Within PBEsol ΔSCF on r²SCAN+rVV10 geometries, a C atom (in a molecule with no bond to the surface; bonded to 3 H and C; one of 3 alike) of intact adsorbed tBuNH2 on α-cristobalite SiO2(101) surface with 4.9 single silanol groups per nm² (adsorption density 0.61 nm⁻²) (remark: its lab check passed, but had no case like this) is found to have a core-level C 1s binding energy (from the vacuum level of the adsorbate-free surface, calibrated to one measured line) of 290.42 eV.
Within PBEsol ΔSCF on r²SCAN+rVV10 geometries, a C atom (in C4H10Ga; bonded to 2 H, C and Ga; one of 2 alike) of the adsorbed product of the step GaEt3 → GaEt2* + Et* on HfO2(-111) (monoclinic, clean surface) (adsorption density 0.76 nm⁻²) (remark: its lab check passed, but had no case like this; the product may have lower forms) is found to have a core-level C 1s binding energy (from the vacuum level of the adsorbate-free surface, calibrated to one measured line) of 289.12 eV.
A C atom (in a molecule with no bond to the surface; bonded to H, 2 C and Co; one of 5 alike) of intact adsorbed CoCp(CO)2 on α-Al2O3 (0001) (hydroxylated, bridging OH: 15.3 nm⁻²) (adsorption density 0.73 nm⁻²) was studied in PBEsol ΔSCF on r²SCAN+rVV10 geometries (remark: its lab check passed, but had no case like this), where its core-level C 1s binding energy (from the vacuum level of the adsorbate-free surface, calibrated to one measured line) equals 290.08 eV.
A C atom (in C6H16HfN2; bonded to 3 H and C; one of 2 alike) of the adsorbed product of the step O-H* + O-Hf(NEtMe)3* → (O)2Hf(NEtMe)2* + HNEtMe (earlier: Hf(NEtMe)4 binds at O-H and loses NEtMe as HNEtMe) on hydroxylated monoclinic ZrO2(-111) surface (4.5 bridging OH/nm²) (adsorption density 0.75 nm⁻²) was studied in PBEsol ΔSCF on r²SCAN+rVV10 geometries (remark: its lab check passed, but had no case like this; the product may have lower forms), where its core-level C 1s binding energy (from the vacuum level of the adsorbate-free surface, calibrated to one measured line) equals 289.55 eV.
Within r²SCAN ΔSCF on r²SCAN+rVV10 geometries, a C atom (bonded to 3 H and C) of intact adsorbed EtNH2 on bare Si(100), with buckled dimers (p(2×2)) (coverage 0.85 per nm²) is found to have a core-level C 1s binding energy (from the vacuum level of the adsorbate-free surface, calibrated to one measured line) of 290.87 eV.
Within PBEsol ΔSCF on r²SCAN+rVV10 geometries, a C atom (in C3H8O2Ti; bonded to H, O and 2 C) of the adsorbed product of the step (O)2Ti(OiPr)2* + H2O → (O)2Ti(OH)(OiPr)* + iPrOH (earlier: Ti(OiPr)4 binds at O-H and loses OiPr as iPrOH, then the grafted group loses OiPr as iPrOH to another O-H) on OH-terminated anatase TiO2(001) (4.7 terminal OH nm⁻²) (adsorption density 0.78 nm⁻²) (remark: its lab check passed, but had no case like this; the real surface's full reconstruction is left out; the product may have lower forms) is found to have a core-level C 1s binding energy (from the vacuum level of the adsorbate-free surface, calibrated to one measured line) of 291.61 eV.
A C atom (in C5H4; bonded to H and 2 C, and to Ir of the surface; C-C 1.42 to 1.48 Å, C-surface Ir 2.32 Å; one of 2 alike) of the adsorbed product of the step C5H5* → C5H4* + H* (earlier: Cp is adsorbed alone) on adsorbate-free Ir (111) facet (adsorption density 0.98 nm⁻²) was studied in PBEsol ΔSCF on r²SCAN+rVV10 geometries (remark: its lab check passed, but had no case like this; the product may have lower forms), where its core-level C 1s binding energy (from the Fermi level, calibrated to one measured line) equals 284.31 eV.
A C atom (bonded to 2 H, C and Al, and to Ta of the surface; one of 2 alike) of intact adsorbed AlEt3 on clean c-TaN(100) with a distorted structure (adsorption density 0.65 nm⁻²) was studied in RPBE ΔSCF on r²SCAN+rVV10 geometries (remark: its lab check passed, but had no case like this; the thin slab distorts; the surface is metastable, as it has a lower form; the slab is probably too thin, so it may be 0.4 eV off), where its core-level C 1s binding energy (from the Fermi level, calibrated to one measured line) equals 284.70 eV.
Within PBEsol ΔSCF on r²SCAN+rVV10 geometries, a C atom (in C5H5Co; bonded to H, 2 C and Co; one of 5 alike) of the adsorbed product of the step CoCp2 → Co(C5H5)* + C5H5* on adsorbate-free W (110) facet (adsorption density 0.88 nm⁻²) (remark: its lab check passed, but had no case like this; the product may have lower forms) is found to have a core-level C 1s binding energy (from the Fermi level, calibrated to one measured line) of 284.55 eV.
A C atom (in C8H13Pt; bonded to 3 H and Pt; C-Pt 2.01 Å) of reacted Pt(MeCp)Me3 (split into C8H13Pt (on Ge and Si) and CH3 (on Si)) on bare Si0.5Ge0.5(100), with buckled dimers (p(2×2)) (coverage 0.82 per nm²) was studied in HSE06 ΔSCF on r²SCAN+rVV10 geometries (remark: its lab check passed, but had no case like this; one random arrangement of the alloy; other products may be lower; less sure, as electrons probably drifted into a level that the hole pulls down), where its core-level C 1s binding energy (from the vacuum level of the adsorbate-free surface, calibrated to one measured line) equals 289.50 eV.
Within r²SCAN ΔSCF on r²SCAN+rVV10 geometries, a C atom (in a molecule with no bond to the surface; bonded to O and Co; one of 6 alike) of intact adsorbed dicobalt hexacarbonyl tert-butylacetylene on β-Si3N4 (0001) with surface densities of 6.0 nm⁻² for NH2 and 6.0 nm⁻² for NH (adsorption density 0.67 nm⁻²) (remark: its lab check passed, but had no case like this; less sure, as electrons probably drifted into a level that the hole pulls down) is found to have a core-level C 1s binding energy (from the vacuum level of the adsorbate-free surface, calibrated to one measured line) of 292.25 eV.